{"compound": "SrY2Te4", "space_group": "P2/m, No. 10", "method": "WC", "formation energy [eV per atom]": -1.6}
{"compound": "BaSr2MgSb2O", "space_group": "I4mm, No. 107", "method": "HSE06", "unit-cell parameter a [Å]": 4.973, "cell parameter along the c axis [Å]": 17.08, "density ρ [g/cm³]": 4.690, "mean distance to the closest neighbouring atom [Å]": 2.709}
{"compound": "ZnWSe4", "space_group": "Pnc2, No. 30", "method": "PBEsol", "calculated band gap [eV]": 0.0}
{"compound": "Rh7Al", "space_group": "Fm-3m, No. 225", "system": "-2.25% biaxial strain parallel to (001)", "method": "HSE06", "calculated band gap [eV]": 0.0}
{"compound": "InC4S2F2", "space_group": "P-1", "method": "rMS-RPBEl", "calculated band gap [eV]": 0.0}
{"compound": "SnC8Si3", "space_group": "P3m1", "method": "r²SCAN", "density of states within about 0.4 eV of the Fermi energy [states/eV per atom]": 0.092}
{"compound": "Zr2Ta3Cr", "space_group": "R-3m, No. 166", "system": "+1.2% uniaxial deformation along [1-100]", "method": "PBEsol", "optical reflectivity at a wavelength of 589 nm [%]": 61.67, "index of refraction n for 589 nm light": 4.035, "extinction coefficient κ (λ = 589 nm)": 4.094, "index of refraction n for 193 nm light": 1.386, "extinction coefficient κ (λ = 193 nm)": 2.693}
{"compound": "trüstedtite (Ni3Se4)", "system": "+1.5% biaxial strain parallel to (001)", "method": "WC", "density of states within about 0.4 eV of the Fermi energy [states/eV per atom]": 0.661}